Computed values

| crystal | symmetry | case | theory | result |
|---|---|---|---|---|
| Bi$_{2}$Ca$_{2}$Ba | No. 164 | - | DFT (LDA) | density 5.541 g/cm³; mean nearest-neighbor separation 3.228 Å; lattice parameter along the a axis 5.167 Å; lattice parameter c 8.237 Å; average distance from the Ca site to its 4 nearest neighbors 3.156 Å |
| GeSnS4 | I-4 | - | MACE-MPA-0 (machine-learned potential) | softest optical mode frequency at q = 0 (negative if unstable) 77.08 cm-1 |
| CrMnTe2 | R3m | - | DFT-PBE | formation energy 0.05 eV/atom |
| Ni$_{8}$PtFe$_{3}$ | No. 47 | biaxial ε$_{∥}$ = +3%, (100) plane | DFT-PBEsol | total magnetic moment per atom 1.17 μB/atom |
| Mn2Fe2Ta2O9 | P-3c1 | - | PBE+U | maximum spin magnetic moment on a single atom 4.590 Bohr magnetons |
| Ca6As2Cl3Br3 | P-4m2 | - | PET-OMAD-S (machine-learned potential) | softest optical mode frequency at q = 0 (negative if unstable) 33.89 cm-1 |
| TaTiC$_{2}$ | No. 10 | -1.5% strain applied along the [001] axis | DFT (r2SCAN) | electronic DOS in a window of about ±0.4 eV centered on the Fermi energy 0.271 states/eV per atom; elastic strain energy 3.820 meV per atom; σ (uniaxial, tension positive) -7.618 GPa |
| ordered AlP$_{0.5}$Sb$_{0.5}$ | No. 160 | shear strain of +1.2% between the [1$\bar{1}$00] and [11$\bar{2}$0] directions | DFT-PBE | computed VBM–CBM gap 0.27 eV |